Calculated properties

We ran BEEF-vdW on intermetallic Ni₂Sn [P6₃/mmc] and found that its enthalpy of formation is -0.14 eV per atom.
We ran DFT-r2SCAN on PbZr₂TiO₈ (lead zirconium titanium oxide) [P2] and found that its enthalpy of formation is -2.90 eV per atom.
When YTi₇Nb₈C₁₆ (yttrium titanium niobium carbide) [P1̄] is calculated with DFT-r2SCAN, the enthalpy of formation is -0.77 eV per atom.
We ran DFT-r2SCAN on NaCdVO₄ (sodium cadmium vanadium oxide) [Cmcm] and found that its enthalpy of formation is -2.20 eV per atom.
When NdZnSbO [P4/nmm] is calculated with DFT-r2SCAN, the enthalpy of formation is -1.86 eV per atom.
We ran r2SCAN+rVV10 on Ag₈Cd₃ZnSi₄Te₈Se₈ [C2] and found that its enthalpy of formation is -0.28 eV per atom.
When CsHgScTe₃ (cesium mercury scandium telluride) [Cmcm] is calculated with r2SCAN+rVV10, the enthalpy of formation is -1.05 eV per atom.
When La2S3 [Pnma] is calculated with DFT-HSE06, the enthalpy of formation is -2.44 eV per atom. When it is measured, the formation enthalpy is -1184.1 kJ/mol (rhomb, 298 K).
We ran DFT-r2SCAN on Hf₆IrN₄ (hafnium iridium nitride) [Cmcm] and found that its enthalpy of formation is -1.61 eV per atom.
When Na2TeO4 [Pbcn] is calculated with r2SCAN+rVV10, the enthalpy of formation is -1.63 eV per atom. Experiment gives Na2TeO4 (phase not stated) a formation enthalpy of -313 kcal/mol, or -1.94 eV/atom (298 K).
We ran DFT-r2SCAN on ZnAlAsS [Pmm2] and found that its enthalpy of formation is -0.76 eV per atom.
When Pb₂GeS₄ [P2₁/c] is calculated with DFT-r2SCAN, the enthalpy of formation is -0.59 eV per atom.
When Re12Rh6Pt48N [C2/m] (no spin) is calculated with DFT-r2SCAN, the enthalpy of formation is -0.07 eV per atom.
When MgZn₂S₃ (magnesium zinc sulfide) [Cc] is calculated with r2SCAN+rVV10, the enthalpy of formation is -1.18 eV per atom.
We ran DFT-r2SCAN on Ba2Ta2O7 [Cmcm] and found that its enthalpy of formation is -3.30 eV per atom.
When MgCd₃S₄ (magnesium cadmium sulfide) [P4̄3m] is calculated with DFT-r2SCAN, the enthalpy of formation is -1.02 eV per atom.
We ran DFT-r2SCAN on Na2W3O9 [P-3m1] and found that its enthalpy of formation is -2.33 eV per atom.
We ran r2SCAN+rVV10 on AgBiOS [P4/nmm] and found that its enthalpy of formation is -0.75 eV per atom.
When intermetallic Mn₇Fe [Fm3̄m] is calculated with DFT-r2SCAN, the enthalpy of formation is 0.06 eV per atom.
When Ca2BiCrO6 [Cmc21] is calculated with r2SCAN+U, the enthalpy of formation is -2.44 eV per atom.
When Ba3PdAs2 [Pnma] is calculated with DFT-r2SCAN, the enthalpy of formation is -1.18 eV per atom.
We ran r2SCAN+U on ilmenite-type CuVO₃ [R3̄] and found that its enthalpy of formation is -1.80 eV per atom.
We ran r2SCAN+rVV10 on alpha-quartz BeF2 [P3121] and found that its enthalpy of formation is -3.52 eV per atom. Experiment gives BeF2 (P3121) a formation enthalpy of -1026.8 kJ/mol (quartz type, 298 K).
When ZnGaPS [R3m] is calculated with r2SCAN+rVV10, the enthalpy of formation is -0.72 eV per atom.
When InAsO3 [Pnma] is calculated with HSE06+D3, the enthalpy of formation is -1.42 eV per atom.
When BiCoO(AsO4) [P-1] is calculated with r2SCAN+U, the enthalpy of formation is -1.48 eV per atom.
We ran r2SCAN+rVV10 on PbHg2I6 [C2/m] and found that its enthalpy of formation is -0.44 eV per atom.
We ran DFT-r2SCAN on SnSiO₃ [P2/c] and found that its enthalpy of formation is -2.34 eV per atom.
When Ni21Ga2B6 [Fm-3m] is calculated with DFT-r2SCAN, the enthalpy of formation is -0.29 eV per atom.
When Li₇O₂Br₂Cl [I4/mmm] is calculated with DFT-r2SCAN, the enthalpy of formation is -1.90 eV per atom.
We ran DFT-r2SCAN on VFe14Ga [Cmmm] and found that its enthalpy of formation is -0.06 eV per atom.
When Ag₈Al₇CrO₁₆ (silver aluminum chromium oxide) [P3̄m1] is calculated with r2SCANh, the enthalpy of formation is -2.13 eV per atom.